Simulation summary

At the r2SCAN+U level, Rb$_{2}$FeO$_{4}$ (rubidium ferrate) (Pnma) shows a hole mass (along b) of 7.2 m_e.
At the r2SCAN+rVV10 level, C$_{11}$H$_{13}$N$_{2}$O$_{5}$PZn (P2$_{1}$) shows an electron density of states mass of 7.7 m_e, an effective density of conduction states at 300 K of 5.3e+20 per cm³, a distance to the next conduction band of 0.00 eV, a hole mass of 5.7 m_e, a hole density of states mass of 9.5 m_e and an effective density of valence states at 300 K of 7.4e+20 per cm³.
At the r²SCAN level, Pt$_{3}$LaS$_{4}$ (Pm$\bar{3}$n) (remark: metallic, and in good metals electrons carry most of the heat) shows a bulk over shear modulus of 3.09, a longitudinal sound speed of 4.40 km/s, a transverse sound speed of 2.09 km/s, a mean sound speed of 2.35 km/s, a Debye temperature of 262 K and a minimum lattice thermal conductivity of 0.67 W/(m K).
According to r²SCAN, ZnCuLaSi$_{2}$ (I$\bar{4}$m2) has a states at the Fermi level of 0.22 per eV per atom.
At the r²SCAN level, Ga$_{2}$Pd$_{9}$Nb (P4/mmm) shows a unscreened plasma energy of free electrons of 2.90 eV, a least unscreened plasma energy over polarisations of 2.38 eV, a plasmonic quality −ε1/ε2 at 633 nm of 0.03, a sunlight absorbed by an opaque piece of 38 %, a daylight through a 10 nm film of 13 % and a width of hyperbolic range of 0.00 eV.
According to r2SCAN+U, Nb$_{4}$Fe$_{2}$BaO$_{14}$ (P$\bar{1}$) has an elastic constant (C44) of 21.9 GPa, an elastic constant (C55) of 24.7 GPa, an elastic constant (C66) of 26.5 GPa, an elastic constant (C14) of -2.5 GPa, an elastic constant (C15) of 10.3 GPa and an elastic constant (C16) of -7.2 GPa.
According to r²SCAN, VW2Mo (Fm-3m) has a permittivity at 633 nm (ε1) of 0.67 and a permittivity at 633 nm (ε2) of 26.
At the r²SCAN level, RuMnVGe (F$\bar{4}$3m) shows a states at the Fermi level per eV per atom of its element (V 3d) of 0.26, a states at the Fermi level per eV per atom of its element (Mn 3d) of 0.18, a states at the Fermi level per eV per atom of its element (Ru 4d) of 0.086, a states at the Fermi level per eV per atom of its element (Ge 4s) of 0.00 and a states at the Fermi level per eV per atom of its element (Ge 4p) of 0.010.
According to r²SCAN, IrY$_{2}$Si$_{3}$ (Fmmm) has an interband ε2 (3 eV) of 16 and an interband ε2 (5 eV) of 8.6.
At the HSE06 level, SnMgTe$_{2}$ (R$\bar{3}$m) shows a calculated band gap of 0.00 eV.
According to r2SCAN shifted to the HSE06 gap, Zr$_{2}$N$_{2}$Se (P6$_{3}$/mmc) has a refractive index at long wavelengths of 2.92, an electronic permittivity of 8.54, a refractive index at 589 nm of 3.14, a birefringence at long wavelengths of 0.090, a birefringence at 589 nm of 0.098 and an onset of direct absorption at 1 per μm of 3.07 eV.
According to r2SCAN+rVV10, HgTlRbCl$_{6}$ (P312) has an electrons per atom (filled shells, Rb 4p) of 6.0, a band centre from the valence band top (filled shells, Rb 4p) of -8.51 eV, an electrons per atom (filled shells, Tl 6s) of 1.0, a band centre from the valence band top (filled shells, Tl 6s) of -5.87 eV, an electrons per atom (filled shells, Tl 6p) of 1.3 and an electrons per atom (filled shells, Hg 5d) of 10.